## In₂AlGa₃N₆ (10-10) surface (space group P31m), 9.9 Å film
PBEsol results
calculated minimum direct energy gap: 1.220 eV